At the HSE06 on r2SCAN geometries level, a Ga atom (bonded to 4 O at 1.81 to 1.89 Å) in amorphous InGaZnO4 of low density (4.75 g/cm³) (defect-free, quenched sample 1) (remark: such values missed their lab check; a learned potential made the glass) shows a ⁷¹Ga quadrupolar coupling constant C_Q of -15.7 MHz.